{"formula": "Co1 P4 Ru3 Y2", "sg": "C222", "case": "+2% biaxial strain in (001), no Poisson relaxation", "xc": "DFT-r2SCAN", "DOS within ~0.2 eV of E_F [states/eV per atom]": 0.520, "strain energy [meV per atom]": 14.16, "average of the two in-plane principal stresses (tension taken as positive) [GPa]": 6.916}
{"formula": "Ni1 Pd2 Ta1", "sg": "P4/mmm", "xc": "DFT (LDA)", "DOS within ~0.2 eV of E_F [states/eV per atom]": 1.627, "average v_F [10⁵ m/s]": 1.950, "largest on-site spin moment [μ_B]": 0.000}
{"formula": "Ga5N2P2As", "sg": "R3m", "xc": "HSEsol", "DOS within ~0.2 eV of E_F [states/eV per atom]": 0.044}
{"formula": "inverse Heusler Fe2CoSi", "sg": "F-43m", "xc": "DFT-HSE06", "remark": "doubtful: the run may have ended in a false, metastable or unconverged electronic or spin state", "DOS within ~0.2 eV of E_F [states/eV per atom]": 0.599, "spin polarisation near the Fermi level [%]": -57.72, "largest on-site spin moment [μ_B]": 3.038}
{"formula": "As1 Cu2", "sg": "Immm", "xc": "DFT-HSE06", "DOS within ~0.2 eV of E_F [states/eV per atom]": 0.229, "average v_F [10⁵ m/s]": 9.468}
{"formula": "As2 In3 N1", "sg": "P3m1", "case": "uniaxial [0001] strain of +3%", "xc": "DFT-PBEsol", "DOS within ~0.2 eV of E_F [states/eV per atom]": 0.158, "orientationally averaged unscreened plasma frequency [eV]": 1.604, "bare in-plane plasma frequency ω_p,ab [eV]": 1.799, "c-axis unscreened plasma energy [eV]": 1.115, "directionally averaged resistivity–mean free path product [10⁻¹⁶ Ω m²]": 79.00, "basal-plane ρλ [10⁻¹⁶ Ω m²]": 63.44}
{"formula": "S1 Se1 Te2 Ti2", "sg": "P3m1", "case": "-3.6% biaxial strain in (0001), no Poisson relaxation", "xc": "DFT (LDA)", "DOS within ~0.2 eV of E_F [states/eV per atom]": 0.510, "strain energy [meV per atom]": 25.35, "average of the two in-plane principal stresses (tension taken as positive) [GPa]": -5.450}
{"formula": "Ir7 Ti1", "sg": "Fm3̄m", "case": "ε_biax = +2% in the (001) plane", "xc": "optB86b-vdW", "DOS within ~0.2 eV of E_F [states/eV per atom]": 0.682, "strain energy [meV per atom]": 19.75, "average of the two in-plane principal stresses (tension taken as positive) [GPa]": 10.73}
{"formula": "Ca1 Pt4 Y3 Zn2", "sg": "C2", "case": "same cell size and shape as CaY₃Pt₄Cd₂", "xc": "DFT (LDA)", "DOS within ~0.2 eV of E_F [states/eV per atom]": 0.537}
{"formula": "Al3 Pd1 Pt2", "sg": "P4/mmm", "xc": "DFT-PBEsol", "DOS within ~0.2 eV of E_F [states/eV per atom]": 0.312, "isotropic shear modulus μ (Hill approximation) [GPa]": 49.01, "Hill-averaged Young's modulus [GPa]": 135.4, "single-crystal elastic constant C11 [GPa]": 214.2, "single-crystal elastic constant C12 [GPa]": 179.2, "single-crystal elastic constant C13 [GPa]": 176.5}
{"formula": "Cd2 Ir1", "sg": "Fm3̄m", "xc": "MS0", "DOS within ~0.2 eV of E_F [states/eV per atom]": 0.456, "average v_F [10⁵ m/s]": 5.812}
{"formula": "C1 Si1 W2", "sg": "Imm2", "xc": "r2SCAN+SOC", "DOS within ~0.2 eV of E_F [states/eV per atom]": 0.222, "average v_F [10⁵ m/s]": 4.652}
{"formula": "Al1 Au1 Cu2", "sg": "Pmmm", "case": "same cell size and shape as AuCu₂Zn", "xc": "MN15-L", "DOS within ~0.2 eV of E_F [states/eV per atom]": 0.274, "average v_F [10⁵ m/s]": 10.47}
{"formula": "ordered Si₀.₇₅Sn₀.₂₅", "sg": "Pm3̄m", "xc": "TPSS", "remark": "doubtful", "DOS within ~0.2 eV of E_F [states/eV per atom]": 0.385}
{"formula": "Ga3 La1 Ru2", "sg": "P6/mmm", "xc": "DFT-r2SCAN", "remark": "doubtful: the average over energy may be far from the value at the Fermi level itself, and can even change the other way", "DOS within ~0.2 eV of E_F [states/eV per atom]": 0.800}
{"formula": "Mo3 Nb2 Ta4", "sg": "P3̄m1", "case": "same cell size and shape as Nb₂W₄Mo₃", "xc": "TM", "DOS within ~0.2 eV of E_F [states/eV per atom]": 0.864}
{"formula": "Fe1 Ga2 Mn1", "sg": "Fm3̄m", "xc": "DFT-r2SCAN", "DOS within ~0.2 eV of E_F [states/eV per atom]": 0.537, "average v_F [10⁵ m/s]": 4.896, "spin polarisation near the Fermi level [%]": -55.29, "largest on-site spin moment [μ_B]": 3.577}
{"formula": "MAX-phase Hf₂AlC", "xc": "r2SCAN+SOC", "DOS within ~0.2 eV of E_F [states/eV per atom]": 0.284}
{"formula": "Ni1 Pt2 W1", "sg": "I4/mmm", "case": "same cell size and shape as WRu₂Ni", "xc": "DFT-PBEsol", "DOS within ~0.2 eV of E_F [states/eV per atom]": 0.612, "average v_F [10⁵ m/s]": 3.704, "largest on-site spin moment [μ_B]": 0.000}
{"formula": "Heusler ScCu2In", "sg": "Fm-3m", "case": "+2% biaxial strain in the (001) plane", "xc": "HSE12s", "DOS within ~0.2 eV of E_F [states/eV per atom]": 0.289, "average v_F [10⁵ m/s]": 7.275, "strain energy [meV per atom]": 4.390, "average of the two in-plane principal stresses (tension taken as positive) [GPa]": 2.168}
{"formula": "Ag1 Al3 Cu1", "sg": "I4mm", "xc": "DFT-HSE06", "DOS within ~0.2 eV of E_F [states/eV per atom]": 0.317}
{"formula": "Cu1 Rh3", "sg": "I4/mmm", "case": "same cell size and shape as IrRh₃", "xc": "DFT-PBEsol", "DOS within ~0.2 eV of E_F [states/eV per atom]": 1.252, "average v_F [10⁵ m/s]": 2.986, "orientationally averaged unscreened plasma frequency [eV]": 5.539, "bare in-plane plasma frequency ω_p,ab [eV]": 6.295, "c-axis unscreened plasma energy [eV]": 3.575, "directionally averaged resistivity–mean free path product [10⁻¹⁶ Ω m²]": 6.360}
{"formula": "CsCl-type RuAl", "case": "+1% biaxial strain in (110), no Poisson relaxation", "xc": "vdW-DF-cx", "DOS within ~0.2 eV of E_F [states/eV per atom]": 0.827, "average v_F [10⁵ m/s]": 5.385, "strain energy [meV per atom]": 4.256, "average of the two in-plane principal stresses (tension taken as positive) [GPa]": 4.836}
{"formula": "Ag1 Pt1 Y1", "sg": "Cmcm", "xc": "vdW-DF3-opt2", "DOS within ~0.2 eV of E_F [states/eV per atom]": 0.426}